{"compound": "clean ruthenium (10-10) surface", "system": "reaction Hf(NMe2)4 → Hf(NMe2)3* + NMe2* (Hf(NMe2)4 = tetrakis(dimethylamido)hafnium), 0.92 nm² cell, gas at 10 Pa", "method": "transition-state theory on optB88-vdW//r2SCAN+rVV10", "remark": "r2SCAN+rVV10 missed its lab check on sticking probabilities; crowded by its periodic images; its electronic state is in doubt; r2SCAN+rVV10's magnetism here may be an artefact; the product can fall back, so it assumes a further step that takes 1 s; with estimated vibrations", "base-10 logarithm of the per-site net rate in s⁻¹ at 150 °C, assuming no competing reactions": -0.5, "base-10 logarithm of the per-site net rate in s⁻¹ at 250 °C, assuming no competing reactions": -0.4, "base-10 logarithm of the per-site net rate in s⁻¹ at 350 °C, assuming no competing reactions": -0.3, "base-10 logarithm of the per-site net rate in s⁻¹ at 450 °C, assuming no competing reactions": -0.3}
{"compound": "amorphous HfO2 with 6.7 OH per nm²", "system": "reaction O-H* + Si2H6 → O-SiH3* + SiH4, 1.19 nm² cell, gas at 10 Pa", "method": "transition-state theory on rev-vdW-DF2//r2SCAN+rVV10", "remark": "this method missed its lab check on sticking probabilities; one patch of a glass that a learned potential made; with estimated vibrations", "base-10 logarithm of the per-site net rate in s⁻¹ at 150 °C, assuming no competing reactions": -6.3, "base-10 logarithm of the per-site net rate in s⁻¹ at 250 °C, assuming no competing reactions": -5.2, "base-10 logarithm of the per-site net rate in s⁻¹ at 350 °C, assuming no competing reactions": -4.4, "base-10 logarithm of the per-site net rate in s⁻¹ at 450 °C, assuming no competing reactions": -3.8}
{"compound": "hexagonal La2O3(0001) surface with a hydroxyl density of 10.0 OH/nm²", "system": "reaction [C6H6N]* + Ru(EtCp)2 → EtCp* + [C6H6N]Ru(EtCp) (Ru(EtCp)2 = bis(ethylcyclopentadienyl)ruthenium) at a full inhibitor layer of aniline (bound by aniline + OH* → C6H6N* + H2O; 3.3 per nm²), less one molecule per cell,, 1.20 nm² cell, gas at 10 Pa", "method": "transition-state theory on r2SCAN+rVV10", "remark": "not checked against measurements; from a constrained structure, not a true saddle; the constraint may raise the top; the slab has a lower form; the surface has many forms, and lower ones may exist; the true top may be higher; with estimated vibrations", "base-10 logarithm of the per-site net rate in s⁻¹ at 150 °C, assuming no competing reactions": -41.6, "base-10 logarithm of the per-site net rate in s⁻¹ at 250 °C, assuming no competing reactions": -33.9, "base-10 logarithm of the per-site net rate in s⁻¹ at 350 °C, assuming no competing reactions": -28.7}
{"compound": "clean copper (111) surface", "system": "reaction HfCp2Me2 → HfC11H13* + CH3* (HfCp2Me2 = bis(cyclopentadienyl)dimethylhafnium) at a full inhibitor layer of butanethiol (bound by BuSH → C4H9S* + ½ H2; 6.1 per nm²), less one molecule per cell,, 1.48 nm² cell, gas at 10 Pa", "method": "transition-state theory on rev-vdW-DF2//r2SCAN+rVV10", "remark": "not checked against measurements; a surface atom is drawn up, over an unknown barrier; from a constrained structure, not a true saddle; the final products' energy is unknown; the inhibitors move aside, over an unknown barrier; with estimated vibrations", "base-10 logarithm of the per-site net rate in s⁻¹ at 150 °C, assuming no competing reactions": -61.9, "base-10 logarithm of the per-site net rate in s⁻¹ at 250 °C, assuming no competing reactions": -50.4, "base-10 logarithm of the per-site net rate in s⁻¹ at 350 °C, assuming no competing reactions": -42.6}
{"compound": "Mo(110), with half a layer of O in threefold hollows (2×1)", "system": "reaction MoO2Cl2 → MoO2Cl* + Cl* at a full inhibitor layer of butanethiol (bound by BuSH → C4H9S* + ½ H2; 5.0 per nm²), less one molecule per cell,, 1.82 nm² cell, gas at 10 Pa", "method": "transition-state theory on r2SCAN+rVV10", "remark": "not checked against measurements; from a constrained structure, not a true saddle; the product can fall back, so it assumes a further step that takes 1 s; the reference layer relaxed to a lower form; the top may be a constrained point on the way into the layer; with estimated vibrations", "base-10 logarithm of the per-site net rate in s⁻¹ at 250 °C, assuming no competing reactions": -11.8, "base-10 logarithm of the per-site net rate in s⁻¹ at 400 °C, assuming no competing reactions": -12.5, "base-10 logarithm of the per-site net rate in s⁻¹ at 550 °C, assuming no competing reactions": -12.9}
{"compound": "amorphous Si3N4 with 4.3 NH2 and 4.3 NH per nm²", "system": "reaction N-H* + Hf(NMe2)4 → N-Hf(NMe2)3* + HNMe2 (Hf(NMe2)4 = tetrakis(dimethylamido)hafnium) at a full inhibitor layer of phenol (bound by phenol → C6H5O* + H*; 1.7 per nm²), less one molecule per cell,, 1.16 nm² cell, gas at 10 Pa", "method": "transition-state theory on ωB97M-V//r2SCAN+rVV10", "remark": "not checked against measurements; its edge-sharing tetrahedra may be unusually reactive; one patch of a glass that a learned potential made; the slab has a lower form; with estimated vibrations", "base-10 logarithm of the per-site net rate in s⁻¹ at 150 °C, assuming no competing reactions": 3.8, "base-10 logarithm of the per-site net rate in s⁻¹ at 250 °C, assuming no competing reactions": 2.1, "base-10 logarithm of the per-site net rate in s⁻¹ at 350 °C, assuming no competing reactions": 0.8}
{"compound": "a-SiO2 with a surface OH coverage of 4.1 per nm²", "system": "reaction [C6H5O]* + MoCl5 → Cl* + [C6H5O]MoCl4 at a full inhibitor layer of phenol (bound by phenol + OH* → C6H5O* + H2O; 4.1 per nm²), 1.45 nm² cell, gas at 10 Pa", "method": "transition-state theory on HSE06-D3(BJ)//r2SCAN+rVV10", "remark": "not checked against measurements; one patch of a glass that a learned potential made; the slab has a lower form; with estimated vibrations", "base-10 logarithm of the per-site net rate in s⁻¹ at 250 °C, assuming no competing reactions": -21.3, "base-10 logarithm of the per-site net rate in s⁻¹ at 400 °C, assuming no competing reactions": -16.7, "base-10 logarithm of the per-site net rate in s⁻¹ at 550 °C, assuming no competing reactions": -13.7}
{"compound": "AlN(0001), with NH2 on three in four of the top Al atoms and NH3 on the rest, carrying the product of N-H* + Ru(EtCp)(dmpd) → N-Ru(EtCp)* + Hdmpd", "system": "reaction Ru(EtCp)* + H2 → RuH* + EtCpH, 1.00 nm² cell, gas at 10 Pa", "method": "transition-state theory on r2SCAN+rVV10", "remark": "not checked against measurements; a lower path may exist; a structure isn't fully relaxed; the polar slab has an unscreened field; the precursor's own reaction is doubtful; the product can fall back, so it assumes a further step that takes 1 s; the saddle covers only part of the step; the saddle may be that of another motion", "base-10 logarithm of the per-site net rate in s⁻¹ at 150 °C, assuming no competing reactions": -22.3, "base-10 logarithm of the per-site net rate in s⁻¹ at 250 °C, assuming no competing reactions": -20.1, "base-10 logarithm of the per-site net rate in s⁻¹ at 350 °C, assuming no competing reactions": -17.8, "base-10 logarithm of the per-site net rate in s⁻¹ at 450 °C, assuming no competing reactions": -14.4}
{"compound": "clean TiN(100) surface", "system": "reaction [C4H9S]* + SiH3(NSi2H6) → NSi2H6* + [C4H9S]SiH3 at a full inhibitor layer of butanethiol (bound by BuSH → C4H9S* + ½ H2; 5.6 per nm²), 1.78 nm² cell, gas at 10 Pa", "method": "transition-state theory on optB88-vdW//r2SCAN+rVV10", "remark": "not checked against measurements; from a constrained structure, not a true saddle; the final products' energy is unknown; the reference layer relaxed to a lower form; with estimated vibrations", "base-10 logarithm of the per-site net rate in s⁻¹ at 150 °C, assuming no competing reactions": -55.9, "base-10 logarithm of the per-site net rate in s⁻¹ at 250 °C, assuming no competing reactions": -45.9, "base-10 logarithm of the per-site net rate in s⁻¹ at 350 °C, assuming no competing reactions": -39.1}
{"compound": "a-Al2O3 with a surface OH coverage of 7.2 per nm²", "system": "reaction [C8H17O3P]H* + MoCl5 → [C8H17O3P]MoCl4* + HCl at a full inhibitor layer of octylphosphonic acid (bound by OctPO3H2 → OctPO3H2*; 4.5 per nm²), less one molecule per cell,, 1.11 nm² cell, gas at 10 Pa", "method": "transition-state theory on HSE06-D3(BJ)//r2SCAN+rVV10", "remark": "not checked against measurements; a chelated product may be lower; from a constrained structure, not a true saddle; one patch of a glass that a learned potential made; the products lie above the transition state; the reference layer relaxed to a lower form; the separated products may be too high; the slab has a lower form; with estimated vibrations", "base-10 logarithm of the per-site net rate in s⁻¹ at 250 °C, assuming no competing reactions": 3.7, "base-10 logarithm of the per-site net rate in s⁻¹ at 400 °C, assuming no competing reactions": 2.5, "base-10 logarithm of the per-site net rate in s⁻¹ at 550 °C, assuming no competing reactions": 1.7}
{"compound": "clean tungsten (110) surface", "system": "reaction [C2H3O2]* + WF6 → F* + [C2H3O2]WF5* at a full inhibitor layer of acetic acid (bound by AcOH → C2H3O2* + ½ H2; 7.4 per nm²), less one molecule per cell,, 1.48 nm² cell, gas at 10 Pa", "method": "transition-state theory on optB88-vdW//r2SCAN+rVV10", "remark": "not checked against measurements; a higher saddle may lie on the way; an unconfirmed saddle; the adsorbed precursor is ionized, so this holds only at about one per cell; the product can fall back, so it assumes a further step that takes 1 s; with estimated vibrations", "base-10 logarithm of the per-site net rate in s⁻¹ at 250 °C, assuming no competing reactions": -18.6, "base-10 logarithm of the per-site net rate in s⁻¹ at 400 °C, assuming no competing reactions": -14.6, "base-10 logarithm of the per-site net rate in s⁻¹ at 550 °C, assuming no competing reactions": -13.4}
{"compound": "amorphous MoO3 with 4.1 OH per nm² (a model of molybdenum's native oxide), carrying the product of O-H* + MoO2(acac)2 → O-MoO2(acac)* + Hacac", "system": "reaction MoO2(acac)* + H2 → MoHO2* + Hacac, 1.46 nm² cell, gas at 10 Pa", "method": "transition-state theory on optB88-vdW//r2SCAN+rVV10", "remark": "not checked against measurements; from a constrained structure, not a true saddle; one patch of a glass that a learned potential made; the precursor's own reaction is doubtful; with estimated vibrations", "base-10 logarithm of the per-site net rate in s⁻¹ at 150 °C, assuming no competing reactions": -19.1, "base-10 logarithm of the per-site net rate in s⁻¹ at 250 °C, assuming no competing reactions": -13.9, "base-10 logarithm of the per-site net rate in s⁻¹ at 350 °C, assuming no competing reactions": -10.5, "base-10 logarithm of the per-site net rate in s⁻¹ at 450 °C, assuming no competing reactions": -8.0}
{"compound": "clean (001) surface of C54-type TiSi2", "system": "reaction [C2H5O]* + MoO2Cl2 → Cl* + [C2H5O]MoO2Cl at a full inhibitor layer of ethanol (bound by EtOH → C2H5O* + H*; 5.1 per nm²), 1.57 nm² cell, gas at 10 Pa", "method": "transition-state theory on rev-vdW-DF2//r2SCAN+rVV10", "remark": "not checked against measurements; from a constrained structure, not a true saddle; other bonds change too; the slab has a lower form; the top may be a constrained point on the way into the layer; with estimated vibrations", "base-10 logarithm of the per-site net rate in s⁻¹ at 250 °C, assuming no competing reactions": -3.5, "base-10 logarithm of the per-site net rate in s⁻¹ at 400 °C, assuming no competing reactions": -3.2, "base-10 logarithm of the per-site net rate in s⁻¹ at 550 °C, assuming no competing reactions": -3.0}
{"compound": "dimerized Si(100)-(2×1) slab bearing one NH2 per dimer along one side of the row and one H per dimer along the other", "system": "reaction Si-H* + MoOCl4 → Si-(MoOCl4·H)*, 1.18 nm² cell, gas at 10 Pa", "method": "transition-state theory on optB88-vdW//r2SCAN+rVV10", "remark": "r2SCAN+rVV10 missed its lab check on sticking probabilities; an electron probably moves on adsorption; the product can fall back, so it assumes a further step that takes 1 s; with estimated vibrations", "base-10 logarithm of the per-site net rate in s⁻¹ at 150 °C, assuming no competing reactions": -7.1, "base-10 logarithm of the per-site net rate in s⁻¹ at 250 °C, assuming no competing reactions": -6.2, "base-10 logarithm of the per-site net rate in s⁻¹ at 350 °C, assuming no competing reactions": -7.0, "base-10 logarithm of the per-site net rate in s⁻¹ at 450 °C, assuming no competing reactions": -8.1}
{"compound": "clean NiAl(110) surface", "system": "reaction MoOCl4 → MoOCl3* + Cl*, 0.92 nm² cell, gas at 10 Pa", "method": "transition-state theory on optB88-vdW//r2SCAN+rVV10", "remark": "r2SCAN+rVV10 missed its lab check on sticking probabilities; the product can fall back, so it assumes a further step that takes 1 s", "base-10 logarithm of the per-site net rate in s⁻¹ at 150 °C, assuming no competing reactions": 1.7, "base-10 logarithm of the per-site net rate in s⁻¹ at 250 °C, assuming no competing reactions": 1.4, "base-10 logarithm of the per-site net rate in s⁻¹ at 350 °C, assuming no competing reactions": 1.1, "base-10 logarithm of the per-site net rate in s⁻¹ at 450 °C, assuming no competing reactions": 0.9}
{"compound": "bare cubic TaN(100), distorted", "system": "reaction Ru(C6H6)(chd) → C12H13Ru* + H* (by C-H scission, on the surface's metal atoms; Ru(C6H6)(chd) = (benzene)(1,3-cyclohexadiene)ruthenium), 1.54 nm² cell, gas at 10 Pa", "method": "transition-state theory on rev-vdW-DF2//r2SCAN+rVV10", "remark": "this method missed its lab check on sticking probabilities; a higher saddle may lie on the way; a lower path may exist; a structure isn't fully relaxed; assumes that the H is carried off; crowded by its periodic images; its electronic state is in doubt; the adsorbed molecule has a nearly broken bond; the ideal slab's distortion is peculiar to this cell", "base-10 logarithm of the per-site net rate in s⁻¹ at 150 °C, assuming no competing reactions": -3.4, "base-10 logarithm of the per-site net rate in s⁻¹ at 250 °C, assuming no competing reactions": 0.1, "base-10 logarithm of the per-site net rate in s⁻¹ at 350 °C, assuming no competing reactions": 2.5, "base-10 logarithm of the per-site net rate in s⁻¹ at 450 °C, assuming no competing reactions": 3.9}